Computed values

At the PET-OMat-S (machine-learned potential) level, FeCoPtPdNi₈ (Pm) shows a shear modulus (Hill average) of 82.29 GPa, a Young's modulus (Hill average) of 214.7 GPa, a highest zone-centre vibration of the computed cell of 271.1 cm⁻¹, an energy of mixing from Fe2PtPdNi8 and Co2PtPdNi8 in the Pm structure of 1.701 meV/atom, a Poisson's ratio (Hill average) of 0.304 and a longitudinal speed of sound in a polycrystal of 5.297 km/s.

At the MACE-MPA-0 (machine-learned potential) level, W₂Si₃Ge (Amm2) shows a shear modulus (Hill average) of 179.4 GPa and a Young's modulus (Hill average) of 440.8 GPa.

At the MACE-MPA-0 (machine-learned potential) level, Y2ScAlO6 (P-6m2) shows a shear modulus (Hill average) of 65.62 GPa, a Young's modulus (Hill average) of 171.8 GPa, an elastic constant C11 of 213.2 GPa, an elastic constant C12 of 112.7 GPa, an elastic constant C13 of 117.4 GPa and an elastic constant C33 of 227.1 GPa.

At the PET-OMat-S (machine-learned potential) level, PtNi₃GeSi₃ (Pm) shows a shear modulus (Hill average) of 60.12 GPa and a Young's modulus (Hill average) of 159.9 GPa.